Computed values

According to rev-vdW-DF2, atomic H adsorbed on Al/Rh-terminated RhAl(110) precovered with 7.9 P per nm² (1.01 nm² cell) (remark: the surface itself rearranges; the layer rearranges into a lower form than its reference; the search may have missed a lower arrangement of the layer) has a nearest surface P distance from adsorbate H of 1.43 Å.